DFT results

At the r2SCAN + Boltzmann transport with a constant mean free path level, Ti2AlC MAX phase (P63/mmc) (r2SCAN structure) (remark: this method missed its lab check; the bands' parts of the mean Hall coefficient nearly cancel, so unequal scattering could change even its sign; so anisotropic that a polycrystal's value can lie far from the mean) shows an apparent carrier density from the size of the mean Hall coefficient at 295 K of 5.53 ×10²² cm⁻³ and a Hall mobility at 295 K per nm of mean free path of 0.682 cm²/(V s).

According to r2SCAN + SOC + Boltzmann transport with a constant mean free path, ScAg4 (I4/m) (r2SCAN structure) (remark: the same calculation in r2SCAN missed its lab check) has an apparent carrier density from the size of the mean Hall coefficient at 295 K of 2.32 ×10²² cm⁻³ and a Hall mobility at 295 K per nm of mean free path of 1.65 cm²/(V s).